crystal	system	method	remark	vertical level above valence band of SnO (charge +1 to 0) [eV]	relaxation energy after the vertical transition (charge +1 to 0) [eV]	mass-weighted displacement ΔQ between the charge states (+1/0) [amu^½ Å]
single O vacancy near where noncrystalline Al2O3 meets the (001) face of SnO	a-Al2O3 side, 0.8 Å from interface 2, site with 2 Al nearest neighbors	HSE06+D3(BJ)	one site in one model; one charge is only metastable; this method missed its lab check	0.65	1.03	7.3